First-principles data

compound  space group  functional  remark  result
Zn2AgBO4  I-42m  an optimally tuned hybrid (PBE-based, with a spin-orbit correction)  -  computed difference between the minimum direct gap and the fundamental gap with the optimally tuned hybrid functional 0.99 eV
olivine ScLiGeO4  -  an optimally tuned hybrid (PBE-based, with a spin-orbit correction)  -  computed difference between the minimum direct gap and the fundamental gap with the optimally tuned hybrid functional 0.00 eV
anatase (titanium dioxide)  -  an optimally tuned hybrid (PBE-based)  -  computed difference between the minimum direct gap and the fundamental gap with the optimally tuned hybrid functional 0.34 eV; tuned fraction of short-range exact exchange 20.6 %; ⟨r²⟩ − ⟨r⟩² of the Wannier function used for tuning 1.12 Å²
Sr2BN2I  P21/m  an optimally tuned hybrid (PBE-based, with a spin-orbit correction)  -  computed difference between the minimum direct gap and the fundamental gap with the optimally tuned hybrid functional 0.14 eV
thoreaulite (Ta2SnO6)  -  an optimally tuned hybrid (PBE-based, with a spin-orbit correction)  -  computed difference between the minimum direct gap and the fundamental gap with the optimally tuned hybrid functional 0.03 eV
Cu2InAlSeS3  P1  an optimally tuned hybrid (PBE-based, with a spin-orbit correction)  -  computed difference between the minimum direct gap and the fundamental gap with the optimally tuned hybrid functional 0.00 eV
trirutile-type magnesium tantalate  -  an optimally tuned hybrid (PBE-based, with a spin-orbit correction)  -  computed difference between the minimum direct gap and the fundamental gap with the optimally tuned hybrid functional 0.05 eV
Cs3ReN3  P21/c  an optimally tuned hybrid (PBE-based, with a spin-orbit correction)  -  computed difference between the minimum direct gap and the fundamental gap with the optimally tuned hybrid functional 0.01 eV
CuNdS2  P21/c  an optimally tuned hybrid (PBE-based)  4f levels left out  computed difference between the minimum direct gap and the fundamental gap with the optimally tuned hybrid functional 0.00 eV; tuned fraction of short-range exact exchange 27.8 %; ⟨r²⟩ − ⟨r⟩² of the Wannier function used for tuning 2.47 Å²
titanyl sulfate  Pnma  an optimally tuned hybrid (PBE-based)  -  computed difference between the minimum direct gap and the fundamental gap with the optimally tuned hybrid functional 0.00 eV; tuned fraction of short-range exact exchange 20.5 %; ⟨r²⟩ − ⟨r⟩² of the Wannier function used for tuning 1.12 Å²
bismuth arsenate  P21/c  an optimally tuned hybrid (PBE-based, with a spin-orbit correction)  -  computed difference between the minimum direct gap and the fundamental gap with the optimally tuned hybrid functional 0.11 eV
CdMg2O3  P-3m1  an optimally tuned hybrid (PBE-based, with a spin-orbit correction)  -  computed difference between the minimum direct gap and the fundamental gap with the optimally tuned hybrid functional 0.17 eV
defect chalcopyrite cadmium gallium selenide  -  an optimally tuned hybrid (PBE-based, with a spin-orbit correction)  -  computed difference between the minimum direct gap and the fundamental gap with the optimally tuned hybrid functional 0.00 eV
Zr2Ca3O7  Cmc21  an optimally tuned hybrid (PBE-based, with a spin-orbit correction)  -  computed difference between the minimum direct gap and the fundamental gap with the optimally tuned hybrid functional 0.11 eV